With r2SCAN+rVV10, we obtain for a free-standing (111) film of 5 cation layers cut from polar orthorhombic (Pca21) HfO2 (polar axis c, 1×2 cell, with 3 × (OH⁻ added on the positive face and H⁺ added on the negative face) per 90 Å² cell) (remark: not checked against measurements) a mean QTAIM charge of the cations in cation plane 1 from the surface at the positive end of the polarization of 2.64 e, a mean QTAIM charge of the cations in cation plane 2 from the surface at the positive end of the polarization of 2.66 e, a mean QTAIM charge of the cations in cation plane 3 from the surface at the positive end of the polarization of 2.66 e, a mean QTAIM charge of the cations in cation plane 4 from the surface at the positive end of the polarization of 2.66 e and a mean QTAIM charge of the cations in cation plane 5 from the surface at the positive end of the polarization of 2.64 e.